DFT results

1. 3C-SiC [F-43m], Mo on Si's site, 3C polytype, charge 0, spin 1, about Td symmetry, nucleus: C with 4 Si at 1.88 to 1.89 Å, 4.78 Å from the atom with the most spin, mean of 12 alike: HSE06 smallest-magnitude principal component of the carbon-13 HFC tensor 1.58 MHz, intermediate-magnitude principal value of the ¹³C hyperfine tensor 1.63 MHz, A(¹³C) principal value (largest in magnitude) 2.34 MHz, core spin-polarisation contribution to the ¹³C Fermi contact term -0.04 MHz